{"formula": "hcp hafnium", "sg": "P6_3/mmc", "case": "r2SCAN structure", "xc": "HSE06 + Boltzmann transport with a constant mean free path", "remark": "the same calculation in r2SCAN missed its lab check", "ordinary Hall coefficient R_0 at 295 K in a weak field parallel to a (negative for electron-like carriers) [×10⁻¹⁰ m³/C]": -2.38, "low-field ordinary Hall coefficient R_H at 295 K for B ∥ c [×10⁻¹⁰ m³/C]": -0.321, "directionally averaged low-field Hall coefficient R_0 at T = 295 K [×10⁻¹⁰ m³/C]": -1.69}
{"formula": "hydrogenated amorphous SiCN with 39 atomic percent hydrogen (simulated as Si36N22C28H54)", "case": "one CO2 molecule", "xc": "transition-state theory on r²SCAN+rVV10", "remark": "not checked against measurements; the glass is a bond-switching model; may hold only below about 10^4 Pa; for the intact gas, which may also react with the glass; uncertain by an order of magnitude or more; a real film may be far more permeable; in some cells the top is approximate, as no saddle converged", "log10 P (P in mol m⁻¹ s⁻¹ Pa⁻¹, dilute gas, 25 °C, median of 5 cells)": -19.1}